bare monoclinic ZrO₂(-111), reaction Zr(NMe2)4 → Zr(NMe2)3* + NMe2* (dissociative adsorption), cell area 1.33 nm² | r²SCAN+rVV10 (remark: other bonds change too) | length of the new Zr-O bond in the product: 2.15 Å | length of the new N-Zr bond in the product: 2.09 Å